Computed values

When Sn-doped polar orthorhombic HfO2 (Pca2₁) with Sn on 6.25% of cation sites ((111) epitaxial film, -2% biaxial strain, alloy modeled by one Hf30Sn2O64 SQS) is calculated with r²SCAN+rVV10, the mean Born effective charge of Sn is 4.57 e, the mean Born effective charge of Hf is 5.20 e and the mean Born effective charge of O is -2.58 e.